Ba$_2$Pd$_{17}$ intermetallic (space group R$\bar{3}$m, No. 166), (10$\bar{1}$1) facet, sites: 1; RPA, on RPBE's structures; adsorption energy of O in the RPA 0.80 eV
TbMn4Al8 (space group I4/mmm); r2SCAN meta-GGA; density 4.90 g/cm³; energy above competing phases -10 meV/atom; states at Fermi level 0.30 per eV per atom
Ac3Pt8In (space group R3m); r2SCAN meta-GGA; energy of formation -0.98 eV/atom
ZrRh intermetallic (space group Cmcm, No. 63), (101) facet; r2SCAN meta-GGA; work function 3.79 eV
sulvanite-type copper niobium sulfide; HSE06 hybrid DFT; calculated least direct gap 3.11 eV; calculated band gap with spin-orbit coupling 2.60 eV
GdSeF (space group P4/nmm, No. 129); r2SCAN meta-GGA; volume 18.3 Å³/atom
GaAl$_2$P$_3$ (gallium aluminum phosphide) (space group Cc, No. 9); r2SCAN meta-GGA (remark: no self-trapped carrier was found); hole self-trapping energy 0.00 eV
Au2GaAlSe4 (space group I-4); HSE06 hybrid DFT; calculated least direct gap 0.73 eV; calculated band gap with spin-orbit coupling 0.67 eV
NiZr$_2$N$_2$ (nickel zirconium nitride) (space group I4/mmm, No. 139), (110) facet; RPBE; adsorption energy of H by RPBE -0.667 eV
ZnCN2 (space group I-42d); r2SCAN+rVV10, without spin-orbit coupling, over all directions; mean electron mass 0.76 m_e
anti-CdI2-type dititanium monoxide (space group P$\bar{3}$m1, No. 164); r2SCAN+D4; volume 12.0 Å³/atom
Ca$_{23}$AgHf$_4$O$_{32}$ (calcium silver hafnium oxide) (space group P2/m, No. 10); r2SCAN meta-GGA; shear modulus 65 GPa; Young's modulus 162 GPa
Ge$_2$Te$_2$Se (space group Cmc2$_1$, No. 36); r2SCAN+rVV10; energy of formation -0.05 eV/atom
zinc-blende aluminum monophosphide; r2SCAN meta-GGA; density 2.34 g/cm³; energy above competing phases -589 meV/atom; cohesive energy 4.24 eV/atom; vs expt.: density 2.38 g/cm³ (zincblende), cohesive energy 193 kcal/mol, or 4.18 eV per atom (four-coordinate structure)
LiErO$_2$ (lithium erbium oxide) (space group P2$_1$/c, No. 14); r2SCAN meta-GGA (remark: 4f moments left out); net moment 0.00 μB/atom
Lu2ZrO5 (space group P1); G0W0 from r2SCAN (with r2SCAN's spin-orbit coupling added); calculated least direct gap by G0W0 with spin-orbit coupling 5.33 eV; calculated excess of the least direct gap over the band gap by G0W0 with spin-orbit coupling 0.00 eV